Calculated properties

Formula & Symmetry & Theory & Formation energy [eV/atom] & observed \\
\hline
orthorhombic Ta$_{3}$O$_{2}$ & Aem2 & r²SCAN+rVV10 & -1.69 & - \\
cubic NaBa$_{3}$SiS$_{3}$ & I$\bar{4}$3m & DFT-r2SCAN & -1.79 & - \\
rhombohedral lanthanum scandate & R$\bar{3}$c & r²SCAN+U & -3.90 & - \\
tetragonal Cu$_{2}$CdGe$_{3}$S$_{8}$ & P$\bar{4}$ & DFT-r2SCAN & -0.44 & - \\
monoclinic CuAl$_{3}$Si$_{2}$O$_{9}$ & Cm & rev-vdW-DF2 & -2.74 & - \\
K3Hf6N8 & P-31m & DFT-r2SCAN & -1.47 & - \\
monoclinic SrCaNCl & P2$_{1}$/m & r²SCAN+rVV10 & -1.81 & - \\
tetradymite-type Bi$_{2}$TeSe$_{2}$ & - & r²SCAN+rVV10 & -0.35 & formation enthalpy -128 kJ/mol \\
tetragonal Ir$_{6}$ZnAl$_{5}$ & P4/mmm & DFT-r2SCAN & -0.94 & - \\
tetragonal CaHg$_{2}$Te & P4/mmm & r²SCAN+rVV10 & -0.68 & - \\
(H2S)2(As4S4) & P-1 & r²SCAN+rVV10 & -0.15 & - \\
monoclinic Zn$_{19}$Hf$_{11}$Zr$_{8}$TaN$_{40}$ & Cm & DFT-r2SCAN & -1.12 & - \\